| crystal | case | method | remark | result |
|---|---|---|---|---|
| Si(111) with one H on each top Si atom | etch step (*Si)2SiF2 + HF(g) + H2O(g) → (*Si)SiF3 + *SiH + H2O(g) (HF breaking the Si-Si back bond, with H2O as the proton's relay; once the site has reacted with 1 HF), in-plane supercell area: 1.15 nm2 | HSE06-D3(BJ)//r2SCAN+rVV10 | r2SCAN+rVV10 missed its lab check on barriers; a lower path may exist | forward activation barrier starting from the adsorbed reactant 1.60 eV; transition-state energy vs. reactants at infinite separation 0.89 eV; ETS − E_products(ads) 2.10 eV |
| methylated amorphous SiO2 (a model of SiOCH), with 2.8 Si-CH3 and 1.4 OH per nm², carrying the product of O-H* + Ru(PhEt)(Et-chd) → O-Ru(PhEt)(Et-chd·H)* | reaction Ru(PhEt)(Et-chd·H)* + H2 → Ru(Et-chd·H)(H2)* + PhEt (with further changes of bonds), 1.45 nm² periodic slab model | ωB97M-V//r2SCAN+rVV10 | not checked against measurements; a lower path may exist; a structure isn't fully relaxed; an unconfirmed saddle; one patch of a glass that a learned potential made; the saddle may be that of another motion; the slab may have a lower form | ETS − EIS, with the adsorbed state as initial state (IS) 1.31 eV; ETS − E(separated reactants) 1.25 eV |